Simulation summary

reaction Ru(PhEt)(chd)* → Ru(chd)* + PhEt* on Ru(10-11), PhEt: ethylbenzene, chd: 1,3-cyclohexadiene; r2SCAN+rVV10//rev-vdW-DF2 (remark: the same calculation in rev-vdW-DF2 missed its lab check; the path may rise further; only an estimate, as no saddle converged); activation barrier from the adsorbed reactant: 0.85 eV; energy of the transition state relative to the gas-phase reactant: -1.73 eV
reaction Mo((CH3)3CN)2(N(CH3)2)2* → Mo(CH3C(CH2)(CH3)N)((CH3)3CN)(N(CH3)2)2* + H* on Mo(110) precovered with 9.1 NH per nm², 1.75 nm² cell; optB88-vdW//rev-vdW-DF2 (remark: the same calculation in rev-vdW-DF2 missed its lab check on clean surfaces' barriers; it may split as it lands; the layer rearranges into a higher form than its reference, and a lower one may exist; getting through the layer probably has a higher barrier); activation barrier from the adsorbed reactant: 0.80 eV